Mn solute in molybdenum phosphide (#187) (element-rich limits at μi = μi(pure element) or where a vacancy formation energy reaches zero, other compounds neglected) was studied in RPBE on r2SCAN geometries (remark: the same calculation in r2SCAN missed its lab check; this route is in doubt), where its Q (V_P mechanism, equilibrium, Mo-rich, from the most stable site) equals 4.09 eV and its activation energy for P-vacancy-mediated diffusion at equilibrium under P-rich conditions, referenced to the most stable site equals 7.85 eV.